Computed values

* BaBi₃O₄TeI (space group Pmn2₁): Meep, on r2SCAN with the gap of HSE06 wire-grid polarization extinction ratio (PER) at 248 nm 34.6 dB, WGP transmittance T at λ = 248 nm 44 %
* YWB₄ (space group Pbam), gap: G0W0, wavelength: 248, period: 100, width: 30, height: 150: Meep, on r2SCAN with the gap of G₀W₀@r2SCAN wire-grid polarization extinction ratio (PER) at 248 nm 39.4 dB, WGP transmittance T at λ = 248 nm 42 %
* MgTi₁₀WO₂₄ (space group Immm): Meep, on r2SCAN with the gap of HSE06 wire-grid polarization extinction ratio (PER) at 248 nm 41.5 dB, WGP transmittance T at λ = 248 nm 35 %
* LuWB₄ (space group Pbam): Meep, on r2SCAN with the gap of HSE06 wire-grid polarization extinction ratio (PER) at 248 nm 40.5 dB, WGP transmittance T at λ = 248 nm 42 %
* Hf₂TiSnB₄ (space group P6̄m2): Meep, on r2SCAN wire-grid polarization extinction ratio (PER) at 248 nm 31.7 dB, WGP transmittance T at λ = 248 nm 47 %
* BaPbTi₂O₆ (space group I4mm), gap: own, wavelength: 248, period: 100, width: 30, height: 150: Meep, on r2SCAN with the gap of VASP's r2SCAN wire-grid polarization extinction ratio (PER) at 248 nm 44.4 dB, WGP transmittance T at λ = 248 nm 42 %